First-principles data

(100)-oriented Al5P4Sb surface (I-4), 13.3 Å thick film; rev-vdW-DF2; computed band gap: 0.58 eV
Zr3Ti4NiSi8 (Pm), neutral missing silicon atom (site 4 of 8), 32-atom cell, chemical potentials of the pure elements; DFT-r2SCAN; defect formation energy: 2.62 eV
AgCuAl (P21/m), (010) surface, 4.4 Å film; vdW-DF-C09; surface energy: 1.44 J/m2
Sb2Se2Te (R3m), rhenium substitutional on antimony (next to 6 Se), Re doping level: 7.14%; r2SCAN+rVV10; lattice constant a: 4.100 Å; lattice constant c: 29.29 Å; mean distance from the doped site to its 6 nearest neighbours: 2.564 Å; change in volume per atom: -1.701 %
chalcopyrite ZnGeP2 (I-42d); DFT-HSE06; computed band gap: 1.96 eV; vs experimental value: band gap = 2.2 eV (chalcopyrite, 0 K, direct)
CaPdO3 (P6322), neutral Ca interstitial, 30-atom cell, from the pure elements; DFT (LDA) (remark: doubtful: it includes the strain energy of another functional's geometry); defect formation energy: -3.74 eV
TiTaWRu (P4mm), hafnium substitutional on titanium, sublattice concentration 1/8; DFT-r2SCAN; density of states within about 0.4 eV of the Fermi level: 0.541 states/eV per atom
Nb5Bi (C2/m), tin substitutional on bismuth, sublattice concentration 1/4; MACE-MPA-0 (machine-learned potential); substitution energy: -0.84 eV
(110)-oriented KAg3Te2 surface (C2/m), 4.3 Å thick film; DFT-r2SCAN; mean distance to the nearest neighbour: 2.762 Å; distance between the film's outermost nuclei: 3.683 Å; shortest distance between two atoms: 2.647 Å
Ba2Sn3O8 (C2/m); HSE06+BSE; binding energy of the lowest direct exciton: 0.675 eV; reflectance at 589 nm: 10.72 %; refractive index at 589 nm: 1.974
W3ReS7Se (P3m1), tellurium substitutional on sulfur (site 7 of 7), sublattice concentration 1/21; r2SCAN+D3(BJ); lattice constant a: 3.182 Å; lattice constant c: 25.31 Å; mean distance from the doped site to its 3 nearest neighbours: 2.706 Å; change in volume per atom: 2.014 %
zinc-blende ZnSe, germanium substitutional on zinc, sublattice concentration 1/16; PBEsol+D3 (remark: doubtful: it includes the strain energy of another functional's geometry); substitution energy: 1.70 eV
(100)-oriented HfMoGe surface (Pnma), 7.0 Å thick film; vdW-DF2; density of states within about 0.2 eV of the Fermi level: 0.746 states/eV per atom
corundum-type In2S3, platinum substitutional on indium, sublattice concentration 1/12; PET-OMat-S+D3(BJ) (machine-learned potential); substitution energy: 1.34 eV
CaRuAsF (P4/nmm); DFT-HSE06; computed band gap: 0.00 eV
(10-10)-oriented Ti3Co2Ga3 surface (P-62m), 17.1 Å thick film; DFT-PBEsol; work function: 4.11 eV
CaPtZn3 (Cmcm); PET-OMAD-S (machine-learned potential); volume: 18.2 Å³/atom
Zn4Se3Te (I-42m); DFT-r2SCAN; mean electron mass: 0.12 m_e
(001)-oriented RbSbO2 surface (C2/c), 4.7 Å thick film; DFT-r2SCAN; surface energy: 0.28 J/m2
(100)-oriented HfTi3P2 surface (I4mm), 3.6 Å thick film; SCAN+rVV10; work function: 3.72 eV
(0001)-oriented Au2In3 surface (P63/mmc), 19.9 Å thick film; DFT-HSE06; work function: 3.80 eV
BaAlGeF (P4/nmm); DFT-r2SCAN; lattice constant a: 4.234 Å; lattice constant c: 9.859 Å; density: 4.808 g/cm³; mean distance to the nearest neighbour: 2.619 Å; shortest distance between two atoms: 2.607 Å
(110)-oriented MnFe5Ni4 surface (P4mm), 3.4 Å thick film; MEAM (force field); surface energy: 2.06 J/m2
(0001)-oriented Ag3CuIn3 surface (P63/mmc), 11.2 Å thick film; DFT-r2SCAN; surface energy: 0.77 J/m2